{"formula": "reaction MoH2Cp2* → MoHCp2* + H* on Mo(111)", "xc": "rev-vdW-DF2", "remark": "it probably has a faster way to split", "stretched Mo-H bond length in the TS geometry (bond breaking) [Å]": 2.25, "abs(ν_imag) at the TS, rigid slab [cm-1]": 363, "q_Bader(ads) at the TS [e]": -1.53, "ZPVE correction to the forward barrier height [eV]": -0.05}
{"formula": "decomposition of adsorbed MoH2 to adsorbed MoH and adsorbed H on the silicon-terminated (10-11) face of hexagonal MoSi2", "xc": "rev-vdW-DF2", "remark": "the barrier may be far too high, as the path may not begin at the reactant's lowest pose", "stretched Mo-H bond length in the TS geometry (bond breaking) [Å]": 2.57, "abs(ν_imag) at the TS, rigid slab [cm-1]": 435, "q_Bader(ads) at the TS [e]": -0.26, "ZPVE correction to the forward barrier height [eV]": -0.05}
{"formula": "reaction MoH(NH2)Cp2* + H* → Mo(NH2)Cp2* + H2* on Mo/N-terminated β-Mo2N(001)", "xc": "rev-vdW-DF2", "remark": "further bonds break past the saddle", "stretched Mo-H bond length in the TS geometry (bond breaking) [Å]": 3.14, "hydrogen–hydrogen distance in the transition state (bond being made) [Å]": 0.78, "abs(ν_imag) at the TS, rigid slab [cm-1]": 318, "q_Bader(ads) at the TS [e]": -1.16, "ZPVE correction to the forward barrier height [eV]": -0.01}